First-principles data

## HfZr4V2N7 in Cm, +1% biaxial strain in the (001) plane
DFT (PBEsol) results
maximum first-shell bond length around hafnium: 2.328 Å
strain perpendicular to the (001) plane: -0.625 %

## AgAl3 in Cmmm, -0.8% uniaxial strain along [010]
DFT (PBEsol) results
lattice parameter a: 5.699 Å
unit cell dimension b: 7.939 Å
lattice parameter c: 2.865 Å
density: 4.838 g/cm^3
mean NN distance: 2.832 Å
shortest Al–X distance (X in the first shell): 2.832 Å

## Al₆P₅As in Cm
GFN1-xTB (tight binding) results
bulk modulus: 54 GPa

## ordered NbWS₂.₅Te₀.₅Se in Pm, +3.38% shear deformation between [010] and [100]
GFN1-xTB (tight binding) results
remark: doubtful: it relaxed to a cell whose proportions differ from the given one's by over 8%
DOS within ~0.4 eV of E_F: 0.453 states/eV per atom
E(ε) − E(0): 2.883 meV per atom
shear stress component: 1.602 GPa

## SnZrGe2Si2N8 in Pm, +1.5% biaxial strain in the (010) plane
r2SCANh results
computed direct band gap: 2.762 eV

## ordered ScIn₀.₅Ga₀.₅O₃ in P6̄m2
DFT (PBE) results
computed band gap E_g: 2.4 eV

## Ti3Nb2CN4 in R3m, -1% uniaxial strain along [0001]
DFT (PBEsol) results
⟨ε_⊥⟩: 0.320 %

## CdSe in Fm-3m
DFT (PBE) results
VRH Poisson's ratio: 0.305
longitudinal sound speed in the polycrystalline material: 3.807 km/s
transverse sound velocity v_t of the polycrystalline aggregate: 2.017 km/s
Θ_D (elastic): 234.4 K
observed: CdSe (P63mc): Poisson's ratio 0.37, longitudinal speed of sound 3.86 km/s (300 K), transverse speed of sound 1.54 km/s (300 K), Debye temperature 181 K

## InGa2AlO6 in R3, R3 order with 46% unlike pairs
MACE-MPA-0 (machine-learned potential) results
atomic volume: 10 A^3/atom

## SnCsCl₂Br perovskite in P4/mmm, +2% (001) biaxial strain
SCAN results
atomic volume: 37 A^3/atom

## ordered Sn₀.₅Si₀.₂₅Ge₀.₂₅O₂ in Cmmm
SevenNet-0 (machine-learned potential) results
formation energy from the elements: -1.8 eV per atom

## HgSnSe3 in P3m1, +2.4% uniaxial strain along [11-20]
DFT-LDA results
computed band gap E_g: 0.0 eV

## Li₄AsH in I4₁/a
WC results
atomic volume: 15 A^3/atom

## antimony telluride, 2D form
r2SCAN meta-GGA results
E_vac − E_CBM: 4.0 eV

## ordered Sc₀.₅In₀.₅N in P3m1
rSCAN results
computed band gap E_g: 1.9 eV

## Ga3N2P in P3m1
PET-OMat-S (machine-learned potential) results
formation energy from the elements: -0.3 eV per atom

## Pb₂Se₂VO₈Cl in P2₁, at 4 gigapascals
DFT (PBEsol) results
effective mass of electrons: 2.02 m₀

## 2H-SnS2 in P-3m1, +1% biaxial strain in the (0001) plane, other dimensions held
DFT-LDA results
computed direct band gap: 1.400 eV
observed: unstrained SnS2 (CdI2 type, P-3m1): smallest direct gap 2.88 eV (single crystal, forbidden direct transitions, optical absorption)

## GeSi₂O₆ in C222, uniaxial [001] strain of -0.75%
PET-OMAD-S (machine-learned potential) results
E(ε) − E(0): 0.191 meV per atom
uniaxial normal stress (compression negative): -0.561 GPa

## SnTiGe₂O₈ in Cmmm
DFT (PBE) results
atomic volume: 11 A^3/atom

## SbNbAs₂Cl₂ in P6̄m2
PET-MAD-S 1.6 (machine-learned potential) results
remark: doubtful: it includes the strain energy of another functional's geometry
formation energy from the elements: -0.2 eV per atom

## SnMgO₂ in Imma, uniaxial [010] strain of -3.6%, laterally clamped
r2SCAN+D3(BJ) results
E(ε) − E(0): 16.75 meV per atom
uniaxial normal stress (compression negative): -9.372 GPa

## Bi₂PtIn₂ in C2/c, +3.6% (001) biaxial strain
DFT (PBE) results
E(ε) − E(0): 13.80 meV per atom
mean in-plane normal stress in the tension-positive convention: 1.627 GPa

## cubic perovskite potassium magnesium fluoride, +1.2% (001) biaxial strain
DFT (PBE) results
E(ε) − E(0): 1.170 meV per atom
mean in-plane normal stress in the tension-positive convention: 1.561 GPa